Computed values

In4BAs2PSb2 (Cm), -2.4% biaxial strain in the (001) plane, other dimensions held by DFT (LDA) -> total energy per atom referenced to zero strain 14.31 meV/atom, average in-plane stress (tensile positive) -3.895 GPa
NaY2AgSe4 (P2/m), pressurized to 1 GPa by DFT-r2SCAN -> longest Ag–neighbour distance in the first coordination sphere 2.950 angstrom, volumetric strain -1.881 %
InGeTe2 (R-3m) by vdW-DF2 -> formation enthalpy -0.19 eV/atom
Pd7Co (Fm-3m) by MACE-MPA-0 (machine-learned potential) -> formation enthalpy 0.03 eV/atom
SrMgS4 (I222) by DFT-PBEsol -> computed E_gap 1.46 eV
Sc2NbGaC (P4/mmm) by DFT-PBEsol -> DOS within ~0.2 eV of E_F 0.585 states/eV per atom, G_VRH 91.99 GPa, Young's modulus E in the Hill approximation 224.7 GPa, elastic stiffness coefficient c11 268.1 GPa, elastic stiffness coefficient c12 39.01 GPa, elastic stiffness coefficient c13 64.21 GPa
Cd2Hg2SeTe3 (Pmm2) by DFT (LDA) -> cell volume per atom 31.6 Å3/atom
Zn5SSe2Te2 (R3m) by PET-OMAD-S+D3(BJ) (machine-learned potential) -> bulk modulus B_0 63 GPa
Rb2PdHg2Cl8 (C2/m), [010], [001] shear strain component = +0.75% by DFT-r2SCAN -> total energy per atom referenced to zero strain 0.024 meV/atom, σ_shear 0.020 GPa
Ga7Sb5As2 (R3m), at 2 GPa by DFT-r2SCAN -> lattice parameter along the a axis 4.204 angstrom, lattice constant c 71.95 angstrom, density ρ 5.638 g cm⁻³, mean NN distance 2.545 angstrom, distance from arsenic to the closest atom in its first coordination shell 2.432 angstrom, longest As–neighbour distance in the first coordination sphere 2.531 angstrom
CaYPS (R3m) by DFT-r2SCAN -> cell volume per atom 23.4 Å3/atom
Ba2HfZrO6 (Fm-3m), ε_biax = -1% in the (001) plane by MACE-MPA-0+D3(BJ) (machine-learned potential) -> lowest ω_opt(Γ) (< 0 if imaginary) -58.17 cm^-1
Cu4SiGeTe6 (Cm) by optPBE-vdW -> cell volume per atom 27.8 Å3/atom
Sr2CuAl (R3m) by DFT-HSE06 -> formation enthalpy -0.13 eV/atom
Ga2MoWO8F2 (P-4m2), -1.6% uniaxial strain along [100] by DFT-r2SCAN -> cell volume per atom 13.0 Å3/atom
Fr2Cs2CuBr3 (Cmmm) by DD-r2SCANH -> computed E_gap 3.72 eV